First-principles data

Task: estimate the r2SCAN meta-GGA result for hexagonal CaPtCd [P-62m, no. 189].
Answer: V/N 22.0 Å^3/atom